We ran r2SCAN+U on tetragonal NiScAlO4 in No. 91 and found that its magnetic moment is 0.00 μB/atom.
When tetragonal Nb2N3 in No. 115 is calculated with DFT-r2SCAN, the magnetic moment is 0.00 μB/atom.
When hexagonal strontium nickelate in No. 194 is calculated with DFT-r2SCAN, the magnetic moment is 0.00 μB/atom.
When tetragonal Ba2NiF6 in No. 139 is calculated with r2SCAN+U+rVV10, the magnetic moment is 0.00 μB/atom.